DFT results

Within hybrid DFT (HSE06), interstitial-type H defect near the boundary of non-crystalline HfO2 on non-crystalline InGa3Zn2O8 (amorphous HfO2 layer, 3.8 Å away from interface 2, bonded to 1 oxygen when the charge is +1 and to 3 hafnium when it is -1) (remark: one site in one model; includes a wider rearrangement of the stack; this method missed its lab check) is found to have an effective correlation energy U (charge 0) of -3.62 eV.
Within HISS, O interstitial in amorphous InGaZnO4 (cooling rate 3 K/ps) (at a site where it rests at charge 0 as a peroxide ion, with O bonded to In at 2.19 Å, In at 2.22 Å, Zn at 2.26 Å, and O bonded to Ga at 2.10 Å, Zn at 2.11 Å) (remark: a learned potential made the glass; not checked against measurements, and a related check on crystals missed; a single hole may be bound too weakly; one site in one model) is found to have an effective correlation energy U of -0.70 eV.
a Si dangling bond (backed by three O) near the interface of SiO2 on Si0.75Ge0.25(001) strained to Si (3.6 Å into the amorphous SiO2 from interface 2) was studied in TASK (remark: one site in one model; the same calculation in HSE06 missed its lab check), where its effective correlation energy U (charge 0) equals 2.10 eV.
Within HISS, interstitial H near the interface of SiO2 on the polar faces of 4H-SiC (4.6 Å into the 4H-SiC from interface 1, the Si face, (0001), of 4H-SiC against SiO2, bonded to 1 C + 1 Si at charge +1, bonded to 3 Si at charge -1) (remark: one site in one model; its depth differs with its charge; the same calculation in HSE06 missed its lab check) is found to have an effective correlation energy U (charge 0) of -1.11 eV.
interstitial O in amorphous In-Zn-O with an In/Zn atomic ratio of 1/1 (at a site where it rests at charge 0 as a peroxide ion, with O bonded to Zn at 1.94 Å, In at 2.22 Å, Zn at 2.38 Å, and O bonded to Zn at 1.95 Å, In at 2.28 Å, Zn at 2.47 Å) was studied in HSE06 (relaxed in HSE06) (remark: a learned potential made the glass; not checked against measurements, and a related check on crystals missed; one site in one model), where its effective correlation energy U equals -0.63 eV.
O vacancy near the amorphous Al2O3/amorphous SiO2 interface (layer: amorphous Al2O3, distance from interface 1: 4.4 Å, bonded atoms: 3 Al) was studied in TASK (remark: one site in one model; includes a wider rearrangement of the stack; not converged with the cell's size; a lower structure may be missing; the same calculation in HSE06 missed its lab check), where its effective correlation energy U (charge +1) equals -0.55 eV.
self-trapped holes (a peroxide at charge +2) in amorphous In-Ga oxide (In:Ga = 2:1) (on atoms within a few Å of an O site at the top of the valence band, originally bonded to Ga at 1.86 Å, Ga at 1.87 Å, In at 2.15 Å) was studied in hybrid DFT (HSE06) (remark: a learned potential made the glass; not checked against measurements, and a related check on crystals missed; a single hole may be bound too weakly; one site in one model; includes a lasting rearrangement of the glass), where its effective correlation energy U equals -0.86 eV.
nitrogen incorporated in place of oxygen in an amorphous oxide of In, Ga and Zn in the atomic ratio 2:1:1 (O site, first coordination shell in the undefected structure: 2 Ga (1.83, 1.88 Å) + 1 In (2.12 Å)) was studied in hybrid DFT (HSE06) (remark: a learned potential made the glass; not checked against measurements, and a related check on crystals missed; a single hole may be bound too weakly; one site in one model), where its effective correlation energy U equals -0.26 eV.
Within HISS, interstitial O in amorphous In-Zn oxide (In:Zn = 5:1) (at a site where it rests at charge 0 as a peroxide ion, with O bonded to In at 2.31 Å, In at 2.36 Å, In at 2.42 Å, and O bonded to Zn at 2.06 Å, In at 2.20 Å, In at 2.39 Å) (remark: a learned potential made the glass; not checked against measurements, and a related check on crystals missed; a single hole may be bound too weakly; one site in one model; a lower form of another sort isn't counted) is found to have an effective correlation energy U of -1.72 eV.
a peroxo species hosting self-trapped holes (charge state +2) in amorphous In-Ga-Zn-O (cation composition 10:1:1) (in a few-Å radius around an O site at the VB edge, original nearest neighbors Zn 1.99 Å, In 2.00 Å, In 2.05 Å) was studied in DFT (r2SCAN) (remark: a learned potential made the glass; not checked against measurements, and a related check on crystals missed; a single hole may be bound too weakly; one site in one model; includes a lasting rearrangement of the glass; a lower form of another sort isn't counted; the holes would rather be in the valence band), where its effective correlation energy U equals -0.06 eV.
Within TASK, interstitial hydrogen close to the interface of m-HfO2(001) with amorphous SiO2 (m-HfO2 side, d = 5.6 Å from interface 2, q = +1: bonded to 1 O, q = -1: bonded to 3 Hf) (remark: one site in one model; the H stays a proton, with its electrons on the stack's own atoms; its depth differs with its charge; the same calculation in HSE06 missed its lab check) is found to have an effective correlation energy U (charge 0) of -3.28 eV.
O at an interstitial site in amorphous In-Ga-Zn oxide (In:Ga:Zn = 1:1:4 at. ratio) (site hosting a peroxo group at defect charge 0, one O having Zn and In neighbors at 2.00 and 2.23 Å respectively, its partner two Zn at 1.97 and 1.98 Å) was studied in DD-PBE0 (remark: a learned potential made the glass; not checked against measurements, and a related check on crystals missed; a single hole may be bound too weakly; one site in one model; includes a lasting rearrangement of the glass; a lower form of another sort isn't counted), where its effective correlation energy U equals -0.62 eV.